{"formula": "SnGaCo3Mn3", "sg": "P4mm", "xc": "GGA-PBEsol", "D(E) averaged from about 0.2 eV below to about 0.2 eV above EF [states/eV per atom]": 1.038, "spin polarisation near the Fermi level [%]": -12.16, "maximum atom-resolved spin moment [μB]": 2.522}